Simulation summary

gaseous Ru(PF3)5⁻, doublet, anion of: pentakis(trifluorophosphine)ruthenium by ωB97X-D3(BJ) -> Ru partial atomic charge (Hirshfeld) -0.12 e, least positive Hirshfeld charge on one trifluorophosphine ligand -0.20 e, most positive Hirshfeld charge on one trifluorophosphine ligand -0.12 e, Hirshfeld spin population ρ_spin(Ru) 0.35, lowest Hirshfeld spin population on one trifluorophosphine ligand 0.06, highest Hirshfeld spin population on one trifluorophosphine ligand 0.43
gaseous RuH(hfac)(CO)2⁻, doublet, anion of: dicarbonyl(hexafluoroacetylacetonato)hydridoruthenium by ωB97X-D3(BJ) -> Ru partial atomic charge (Hirshfeld) 0.39 e, Hirshfeld charge of the monatomic H ligand on the Ru center -0.05 e, total Hirshfeld charge on the hfac ligand -1.08 e, Hirshfeld charge on each CO ligand -0.13 e, Hirshfeld spin population ρ_spin(Ru) 0.01, Hirshfeld spin population ρ_spin of the single-atom H substituent on the central Ru 0.00